First-principles data

When orthorhombic HfPt5 (space group Cmmm) is calculated with GGA-PBEsol, the bulk modulus K is 261 GPa.
When tetragonal InRuZr2 (space group P4/mmm) is calculated with PET-MAD-S 1.6 (machine-learned potential), the bulk modulus K is 99 GPa.
When tetragonal ordered NbNiGe0.5Si0.5 (space group P4mm) is calculated with MACE-MPA-0 (machine-learned potential), the bulk modulus K is 193 GPa.
When trigonal AgScSe2 (space group P3m1) is calculated with SevenNet-0 (machine-learned potential), the bulk modulus K is 53 GPa.
We ran PET-OMAD-S (machine-learned potential) on cubic ordered Ti3Al0.5Ga0.5C (space group Fm-3m) and found that its bulk modulus K is 148 GPa.
We ran SevenNet-0 (machine-learned potential) on triclinic ordered Mg0.25Zn0.25Hg0.5O (space group P-1) and found that its bulk modulus K is 78 GPa.
We ran GGA-PBEsol on In3Al3P5Sb (space group P3m1) and found that its bulk modulus K is 67 GPa.
We ran HSE on orthorhombic ordered PbHf0.5Ti0.5O3 (space group Imm2) and found that its bulk modulus K is 120 GPa.
When tetragonal ordered YSc0.5In0.5N2 (space group P4/mmm) is calculated with GGA-PBEsol, the bulk modulus K is 177 GPa.
When tetragonal Sn4Te5Zn (space group I4) is calculated with GGA-PBEsol, the bulk modulus K is 44 GPa.
We ran SevenNet-l3i5 (machine-learned potential) on Cu2PSe4 (space group I-42m) and found that its bulk modulus K is 34 GPa.
We ran PET-OMAD-S (machine-learned potential) on trigonal Hg3Se2Te (space group P3m1) and found that its bulk modulus K is 46 GPa.